Within r2SCAN+U, Ca8La8Co7Nb8VO48 (P1) is found to have a calculated energy band gap of 1.23 eV. Within DFT (r2SCAN), the (001) surface of Hf3Ge2 (P4/mbm) (remark: on the Hf side of (001), nearest to Hf) is found to have a r2SCAN E_act for H2O_ads dissociation of 0.08 eV. O_{i} in Y2MoO6 (C2/c) was studied in r2SCAN, against HSE06's band edges, where its donor CTL below the CB minimum equals 2.66 eV, its energy of the defect's acceptor level (E_VBM = 0) equals 1.77 eV and its ionization energy of the deepest defect level, measured from the nearer band edge equals 1.65 eV. Within DFT (r2SCAN), the (110) face of Ag3GeO4 (P-43n) is found to have a surface energy of 0.61 J/m^2. Within DFT (r2SCAN), the (101) face of B16As8P7N (I-4) (remark: may be polar) is found to have a surface energy of 2.00 J/m^2. Within DFT (r2SCAN), Y2FeAl3 (R-3m) is found to have a maximum local magnetic moment of 2.82 μB, a μ_0M_s of 0.26 T, a modulus of the electron spin polarization P(E_F) of 3 % and an energy of the lowest non-ferromagnetic order relative to the ferromagnetic state of 4 meV per magnetic atom. The (210) surface of ZrTaN2 (P4/mmm) was studied in r2SCAN+rVV10, where its surface energy equals 2.11 J/m^2. Within r2SCAN+U, the (100) surface of Ba2Mn(AsO4)2 (P21/c) is found to have a surface energy of 0.65 J/m^2. Within the study of a defect (r2SCAN+rVV10, against HSE06's band edges), Mg_{i} in Bi2Te3 (C2/m) is found to have an E_f(defect) at E_F = (E_V + E_C)/2 for the most favorable chemical potentials of 1.18 eV and an energy to form the interstitial from its elemental reservoir at a mid-gap Fermi level of -1.42 eV. Within B3LYP, Mg26ZnSe27 (Fm-3m) is found to have a calculated energy band gap of 2.84 eV. Within r2SCAN+U, Lu2MnZrO6 (P21/c) is found to have a magnetization M of 0.00 μB per atom. Within DFT (r2SCAN), the (11-26) face of Hf3O (R-3c) is found to have a WF of 3.44 eV. Within DFT (r2SCAN), ThN (P4/nmm) (remark: the magnetic order is undecided) is found to have a magnetization M of 0.30 μB per atom. Sc8OsV7O32 (C2) was studied in DFT (r2SCAN), where its formation enthalpy equals -2.98 eV atom⁻¹. Within DFT (r2SCAN), Rb3Ge4 (Immm) is found to have a formation enthalpy of -0.18 eV atom⁻¹. The (20-21) surface of ZrRuAs (P-62m) was studied in r2SCAN+rVV10, where its surface energy equals 1.88 J/m^2.